First-principles data

At the r2SCAN+rVV10 level, polar o-ZrO<sub>2</sub> with 6.25% of the cations replaced by Mn and 3.12% of the O sites left vacant as compensation (stress-free, one quasi-random Zr30Mn2O62 cell) (remark: not checked against measurements) shows a lattice constant a of 5.259 Å, a lattice constant b of 5.054 Å and a lattice constant c of 5.109 Å.